delafossite RhCuO₂, +1.6% uniaxial strain along [1-100] by GW (G0W0@PBE) -> computed minimum direct energy gap 1.871 eV
YScAl2N4 (Pmm2), -1.5% uniaxial strain along [100] by PBEsol -> computed minimum direct energy gap 0.798 eV
BiAgCl₄, two-dimensional (2D) nanosheet by PBE+D3 -> computed minimum direct energy gap 1.694 eV
zinc blende ZnO, -4.5% biaxial strain in the (110) plane by WC -> computed minimum direct energy gap 0.594 eV [observed: unstrained ZnO (zinc blende, F-43m): band gap 3.27 eV]
orthorhombic TiMgGeO₅ (Amm2, #38) by HSEsol -> computed minimum direct energy gap 4.563 eV
trigonal ordered ZnS₀.₅Se₀.₅ (P3m1, #156), at 3 GPa by AM05 -> computed minimum direct energy gap 1.482 eV
rutile germania by GW (G0W0@PBE) -> computed minimum direct energy gap 3.054 eV [observed: band gap 4.6 eV (rutile)]
Pb2AlNbO6 (P4/mmm) by r2SCAN -> computed minimum direct energy gap 1.149 eV
SnSb2Te4 (R-3m), -2.4% uniaxial strain along [11-20] by vdW-DF2 (remark: doubtful: the gap is so narrow that the bands may be crossed or inverted) -> computed minimum direct energy gap 0.126 eV
trigonal ordered Sc₀.₅Ga₀.₅N (P3m1, #156), on the lattice of ScAlN2 by GW (G0W0@PBE) -> computed minimum direct energy gap 3.171 eV
half-Heusler BiNiSc, -2.4% biaxial strain in the (001) plane by GW (G0W0@PBE) -> computed minimum direct energy gap 0.972 eV
B1 rubidium fluoride, -3% biaxial strain in the (110) plane by RPBE+D3 -> computed minimum direct energy gap 5.631 eV [observed: unstrained RbF (rock salt, Fm-3m): band gap 10.3 eV (mostly low-temperature values)]